Calculated properties

Q: What does PBEsol+D3(BJ) give for potassium indium hydride (K<sub>2</sub>InH<sub>5</sub>) (P4/mmm, tetragonal)?
A: The bulk modulus B is 20 GPa.

Task: estimate the r2SCAN result for Ta<sub>3</sub>W<sub>2</sub> intermetallic (R-3m, rhombohedral).
Answer: frequency of the lowest Γ-point optical mode (negative values denote imaginary frequencies) 144.6 cm⁻¹